{"formula": "NaCdSbS3(0 0 1) slab", "sg": "C2/c, #15", "case": "film thickness 16.5 Å", "xc": "LDA", "ionization potential [eV]": 5.00}
{"formula": "CdSe", "case": "(10-10) film, about 11 Å thick, with Te for the outermost Se", "xc": "MS2", "electron affinity [eV]": 4.19}
{"formula": "ordered W0.5Mo0.5Al", "sg": "P4mm, #99", "case": "neutral tungsten-on-molybdenum antisite, 32-atom supercell, referenced to the pure elements", "xc": "PET-OMat-S (machine-learned potential)", "defect formation energy [eV]": 0.25}
{"formula": "TaNb6Mo2(0 0 1) slab", "sg": "C2/m, #12", "case": "film thickness 9.2 Å", "xc": "r2SCAN+SOC", "density of states within about 0.2 eV of the Fermi level [states/eV per atom]": 0.987}
{"formula": "La9Ru4In5", "sg": "I4/mmm, #139", "case": "zinc on the indium site (8-fold site), 1/10 substitution", "xc": "HSE", "substitution energy [eV]": 0.90}
{"formula": "CuAsO4", "sg": "C2/c", "case": "N substituting for O (site 2 of 2), 6.25% N", "xc": "HSE", "calculated widest gap near the Fermi level [eV]": 2.375, "calculated gap between filled and empty levels [eV]": 2.375, "net spin moment of the cell [μB]": 1, "largest spin moment on one atom [μB]": 0.830}
{"formula": "Bi3Se4", "sg": "R-3m, #166", "case": "sulfur on the selenium site (6-fold site), 1/16 substitution", "xc": "LDA", "substitution energy [eV]": -0.13}
{"formula": "TiV2NbO8", "sg": "Pm", "xc": "optB88-vdW", "net moment [μB per atom]": 0.25}